Crystal, Symmetry, System, Theory, Result
WSSe, R3m, +0.5% biaxial strain in the (0001) plane, r2SCAN+D3(BJ), softest optical mode frequency at q = 0 (negative if unstable) 204.8 cm-1
cubic Ca₆InGaO₂, Fm3̄m, under 4 GPa, DFT-HSE06, softest optical mode frequency at q = 0 (negative if unstable) 53.82 cm-1
cubic perovskite cesium calcium tribromide, Pm3̄m, -, DFT-PBEsol, softest optical mode frequency at q = 0 (negative if unstable) 29.27 cm-1
rhombohedral CaMgPH, R3̄m, "ε_biax = +2% in the (112̄0) plane, all other strains zero", DFT-PBEsol, softest optical mode frequency at q = 0 (negative if unstable) 115.5 cm-1
hexagonal AuCoS₂, P6₃/mmc, -, DFT-PBEsol, softest optical mode frequency at q = 0 (negative if unstable) 42.64 cm-1
tetragonal In₃Ga₂Al₂N₇, I4̄m2, -, DFT-PBEsol, softest optical mode frequency at q = 0 (negative if unstable) 71.33 cm-1
HfTi4ZrN6, P4/mmm, -, DFT-PBEsol, softest optical mode frequency at q = 0 (negative if unstable) 91.74 cm-1; phonon resistivity ρph perpendicular to c at room temperature 19.79 μΩ cm; c-axis electron-phonon resistivity at room temperature 46.92 μΩ cm; electron-phonon coupling constant λ 0.749; electronic mean free path ℓ at room temperature 3.560 nm
rhombohedral In₃Al₂P₂Sb₃, R3m, -, DFT-PBEsol, softest optical mode frequency at q = 0 (negative if unstable) 25.71 cm-1
SrCuP, P63/mmc, -, DFT-PBEsol, softest optical mode frequency at q = 0 (negative if unstable) 97.82 cm-1
In2AlGaTe6, P1, -, PET-MAD-S 1.6 (machine-learned potential), softest optical mode frequency at q = 0 (negative if unstable) 34.97 cm-1
fct CoPt, -, +2.4% axial strain in the [110] direction, BEEF-vdW, softest optical mode frequency at q = 0 (negative if unstable) 136.9 cm-1
NiSi, Pmmn, -, DFT-PBEsol, softest optical mode frequency at q = 0 (negative if unstable) 181.6 cm-1
orthorhombic CaLaNi₂Si₄, Amm2, under 2 GPa, DFT-PBEsol, softest optical mode frequency at q = 0 (negative if unstable) 123.1 cm-1
orthorhombic BaYCuSe₃, Cmcm, "ε_biax = -3% in the (001) plane, all other strains zero", DFT-PBEsol, softest optical mode frequency at q = 0 (negative if unstable) 49.38 cm-1
orthorhombic HfSn₂, Cmcm, "ε_biax = -2.25% in the (001) plane, all other strains zero", DFT-r2SCAN, softest optical mode frequency at q = 0 (negative if unstable) 67.77 cm-1
Na2ThAs2, P-3m1, +2.4% biaxial strain in the (11-20) plane, LC-ωPBE, softest optical mode frequency at q = 0 (negative if unstable) 93.98 cm-1